{"formula": "tetragonal Sc2NbPt9", "sg": "P4/mmm, tetragonal", "case": "Ni_Pt (site 2 of 4), 1 in 18", "xc": "HSE06", "substitution energy [eV]": 0.96}
{"formula": "hexagonal Nb3Te4", "sg": "P6_3/m, hexagonal", "case": "Br_Te (6-fold site), 1 in 16", "xc": "MS0", "remark": "doubtful: it includes the strain energy of another functional's geometry", "substitution energy [eV]": 0.43}
{"formula": "monoclinic ScHf2NbO8", "sg": "C2, monoclinic", "case": "N_O (4-fold site), 1 in 16", "xc": "r²SCAN", "substitution energy [eV]": 5.34}
{"formula": "hexagonal BaMg2", "sg": "P6_3/mmc, hexagonal", "case": "Ca_Ba, 1 in 12", "xc": "mBEEF", "remark": "doubtful: it includes the strain energy of another functional's geometry", "substitution energy [eV]": 0.08}
{"formula": "tetragonal LaRh2GaGe", "sg": "I4mm, tetragonal", "case": "Zn_Ga, 1 in 5", "xc": "HSE06", "substitution energy [eV]": 0.88}
{"formula": "D024 TiPd3", "case": "Pb_Ti (site 2 of 2), 1 in 12", "xc": "HSE06", "substitution energy [eV]": 1.26}
{"formula": "tetragonal Y2Pt9Sb", "sg": "P4/mmm, tetragonal", "case": "Ti_Y, 1 in 4", "xc": "r2SCAN+SOC", "substitution energy [eV]": 0.62}
{"formula": "Mg2CdZn2O5", "sg": "Imm2", "case": "Hg substituting for Zn (site 1 of 2), 1 in 10", "xc": "PBEsol", "substitution energy [eV]": 2.52}
{"formula": "trigonal Ti3CAsN", "sg": "P-3m1, trigonal", "case": "P_N, 1 in 8", "xc": "MACE-MPA-0 (machine-learned potential)", "substitution energy [eV]": 2.05}
{"formula": "ZrAuGa2", "sg": "P4/mmm", "case": "Al substituting for Ga, 1 in 16", "xc": "r²SCAN", "substitution energy [eV]": -0.12}
{"formula": "orthorhombic Sr2CaPd3Sb4", "sg": "C222, orthorhombic", "case": "In_Pd (8-fold site), 1 in 9", "xc": "r2SCAN+rVV10", "substitution energy [eV]": 0.07}
{"formula": "AgAlO2", "sg": "P63/mmc", "case": "S substituting for O, 1 in 16", "xc": "SCAN", "remark": "doubtful: it includes the strain energy of another functional's geometry", "substitution energy [eV]": 4.24}
{"formula": "Ni3Sb2As2", "sg": "P21/c", "case": "Co substituting for Ni (8-fold site), 1 in 12", "xc": "LDA", "remark": "doubtful: it includes the strain energy of another functional's geometry", "substitution energy [eV]": 0.15}
{"formula": "HfNb2Se6", "case": "Sb substituting for Nb in a sheet, 1 in 6", "xc": "vdW-DF3-opt2", "remark": "doubtful: it includes the strain energy of another functional's geometry", "substitution energy [eV]": 2.17}
{"formula": "RuAl2", "sg": "I4/mmm", "case": "Nb substituting for Al, 1 in 18", "xc": "r²SCAN", "substitution energy [eV]": 1.82}
{"formula": "trigonal CsRb3K2As2", "sg": "P3m1, trigonal", "case": "Sn_As (next to 1 Cs, 3 K and 7 Rb), 1 in 8", "xc": "MACE-MPA-0 (machine-learned potential)", "substitution energy [eV]": 1.06}
{"formula": "monoclinic LaCO", "sg": "C2/m, monoclinic", "case": "B_C, 1 in 8", "xc": "PBEsol", "substitution energy [eV]": 2.38}
{"formula": "cubic YRuIn3", "sg": "Pm-3m, cubic", "case": "Co_Ru, 1 in 6", "xc": "MACE-MPA-0 (machine-learned potential)", "substitution energy [eV]": 0.47}
{"formula": "Zn3Se2Te", "sg": "Imm2", "case": "Sb substituting for Se, 1 in 10", "xc": "r2SCAN+D4+SOC", "remark": "doubtful: it includes the strain energy of another functional's geometry", "substitution energy [eV]": 2.46}
{"formula": "monoclinic Ge5Si3C6", "sg": "Cm, monoclinic", "case": "Bi_Ge (site 4 of 5), 1 in 15", "xc": "HSE06", "remark": "doubtful: it includes the strain energy of another functional's geometry", "substitution energy [eV]": 3.67}
{"formula": "orthorhombic Zr2Ni2GeSb", "sg": "Fdd2, orthorhombic", "case": "Ta_Zr, 1 in 8", "xc": "PBEsol", "substitution energy [eV]": 2.03}
{"formula": "monoclinic Ge2Si5C", "sg": "Cm, monoclinic", "case": "Sn_Si (site 4 of 5), 1 in 30", "xc": "BEEF-vdW", "remark": "doubtful: it includes the strain energy of another functional's geometry", "substitution energy [eV]": 0.14}
{"formula": "rutile SnO2", "sg": "P42/mnm", "case": "Zn substituting for Sn, 1 in 8", "xc": "HSE06", "remark": "doubtful: it includes the strain energy of another functional's geometry", "substitution energy [eV]": 6.23}
{"formula": "K3WO3F3", "sg": "R3", "case": "Rb substituting for K (site 2 of 3), 1 in 12", "xc": "LDA", "remark": "doubtful: it includes the strain energy of another functional's geometry", "substitution energy [eV]": 0.22}